Formula, System, Method, Remark, Transition level above valence band of amorphous Si3N4 (-1/-2) [eV]
C interstitial near the SiO2/Si3N4 interface, "1.3 Å into the amorphous SiO2 from interface 2, bonded to 1 N + 1 O + 1 Si at charge +2, bonded to 1 O + 2 Si at charge -2", r2SCAN, one site in one model; the same calculation in HSE06 missed its lab check, 3.13